1. ThSi2 (thorium disilicide) (P6/mmm, #191): SCAN formation energy -0.57 eV/atom [experiment: formation enthalpy -174.1 kJ/mol (hexagonal, 298 K)]
2. Nb2CAs MAX phase (P63/mmc, #194): BLYP formation energy -0.55 eV/atom
3. palmierite-type strontium phosphate: MS2 formation energy -2.99 eV/atom [experiment: formation enthalpy -987.3 kcal/mol, or -3.293 eV/atom (298 K)]
4. mullite-type BiMn2O5: r2SCAN+D3 formation energy -1.91 eV/atom